cubic Sc₂AuGe (Fm3̄m) by PBE => mass density 7.66 g/cc, E_compound − E_competing phases 111 meV atom⁻¹, energy of cohesion 4.48 eV per atom, density of states at the Fermi level 1.02 per eV per atom
NbC (P63/mmc) by r2SCAN => mass density 7.34 g/cc, E_compound − E_competing phases 384 meV atom⁻¹, energy of cohesion 7.28 eV per atom, density of states at the Fermi level 0.42 per eV per atom [experimental value: NbC (Fm-3m): cohesive energy = 384 kcal/mol; NbC (cubic, Fm-3m): density = 7.82 g/cm³ (theoretical (fully dense))]
rhombohedral Li₈SrAg (R3̄m) by r2SCAN => mass density 1.81 g/cc, E_compound − E_competing phases 48 meV atom⁻¹, energy of cohesion 1.74 eV per atom, density of states at the Fermi level 0.50 per eV per atom
monoclinic LiCaFeN₂ (P2₁/c) by r2SCAN => mass density 3.79 g/cc, E_compound − E_competing phases -43 meV atom⁻¹, energy of cohesion 4.33 eV per atom
hexagonal La₂Ni₂I (P6₃/mmc) by r2SCAN => mass density 6.62 g/cc, E_compound − E_competing phases 11 meV atom⁻¹, energy of cohesion 4.46 eV per atom, density of states at the Fermi level 0.83 per eV per atom
Zn2SiSe4 (I-4) by r2SCAN => mass density 4.84 g/cc, E_compound − E_competing phases 25 meV atom⁻¹, energy of cohesion 3.22 eV per atom
hexagonal Zr₅Sb₃P (P6₃/mcm) by r2SCAN => mass density 7.49 g/cc, E_compound − E_competing phases 19 meV atom⁻¹, energy of cohesion 5.40 eV per atom, density of states at the Fermi level 0.66 per eV per atom
trigonal BaCa₂PbH₂ (P3̄m1) by r2SCAN => mass density 4.02 g/cc, E_compound − E_competing phases 144 meV atom⁻¹, energy of cohesion 2.87 eV per atom
tetragonal Ba₂PbZrO₆ (P4/nbm) by r2SCAN => mass density 7.28 g/cc, E_compound − E_competing phases 7 meV atom⁻¹, energy of cohesion 5.72 eV per atom
cubic double perovskite Ba₂YNbO₆ by r2SCAN => mass density 6.06 g/cc, E_compound − E_competing phases -68 meV atom⁻¹, energy of cohesion 6.56 eV per atom [experimental value: density = 6.11 g/cm³]
monoclinic LiBeBr₃ (C2/c) by r²SCAN+rVV10 => mass density 3.75 g/cc, E_compound − E_competing phases 26 meV atom⁻¹, energy of cohesion 3.35 eV per atom
trigonal BaN₂ (P3₁21) by rev-vdW-DF2 => mass density 5.05 g/cc, density of states at the Fermi level 0.51 per eV per atom
tetragonal Mg₂Ir₂SbAs (P4̄m2) by r2SCAN => mass density 9.24 g/cc, E_compound − E_competing phases 166 meV atom⁻¹, energy of cohesion 4.22 eV per atom, density of states at the Fermi level 0.61 per eV per atom
Y2CuSi3 (Imm2) by r2SCAN => mass density 4.82 g/cc, E_compound − E_competing phases 25 meV atom⁻¹, energy of cohesion 5.13 eV per atom, density of states at the Fermi level 0.33 per eV per atom
tetragonal Sr₂CdCl₄F₂ (P4̄m2) by r²SCAN+D3 => mass density 3.87 g/cc, E_compound − E_competing phases 59 meV atom⁻¹
tetragonal Nb₂MoB₂ (P4/mbm) by r2SCAN => mass density 8.25 g/cc, E_compound − E_competing phases -39 meV atom⁻¹, energy of cohesion 6.89 eV per atom, density of states at the Fermi level 0.26 per eV per atom
monoclinic Li₉MgB₉ (Cm) by r2SCAN => mass density 1.55 g/cc, E_compound − E_competing phases 31 meV atom⁻¹, energy of cohesion 3.96 eV per atom, density of states at the Fermi level 0.16 per eV per atom
tetragonal Sr₆HgIn₄ (P4/mmm) by r2SCAN => mass density 4.99 g/cc, E_compound − E_competing phases 52 meV atom⁻¹, energy of cohesion 2.37 eV per atom, density of states at the Fermi level 0.59 per eV per atom
hexagonal Ca₂HgN (P6₃/mmc) by r²SCAN+rVV10 => mass density 5.76 g/cc, E_compound − E_competing phases 29 meV atom⁻¹, energy of cohesion 3.32 eV per atom, density of states at the Fermi level 0.36 per eV per atom
Rh4Ge3Te5 (R3) by r2SCAN => mass density 8.50 g/cc, E_compound − E_competing phases 114 meV atom⁻¹, energy of cohesion 4.12 eV per atom, density of states at the Fermi level 0.15 per eV per atom
trigonal K₃TiPt₂ (P3̄m1) by PBEsol => mass density 4.05 g/cc, density of states at the Fermi level 0.76 per eV per atom
monoclinic PtGaSe (P2₁/c) by r2SCAN => mass density 10.13 g/cc, energy of cohesion 4.32 eV per atom
orthorhombic PdAu₂ (Cmcm) by r2SCAN => mass density 16.69 g/cc, E_compound − E_competing phases -3 meV atom⁻¹, energy of cohesion 3.75 eV per atom, density of states at the Fermi level 0.29 per eV per atom
cubic Na₃VS₄ (I4̄3m) by r2SCAN => mass density 2.37 g/cc, energy of cohesion 3.68 eV per atom